non-crystalline InGaZnO4, H atom (of a hydroxyl; nearest O at 0.983 and 1.86 Å; its O has Ga at 1.95 Å (which has 4 O), In at 2.31 Å (5 O), In at 2.37 Å (5 O)) at interstitial H (charge +1; as a hydroxyl; nearest metals Ga at 2.4 Å, Ga at 2.6 Å, In at 2.7 Å, In at 2.8 Å and In at 2.8 Å) by LAK on r2SCAN geometries (remark: such values missed their lab check, which had only other elements; a learned potential made the glass) → quadrupole coupling C_Q of ²H 0.238 MHz, field-gradient asymmetry η 0.01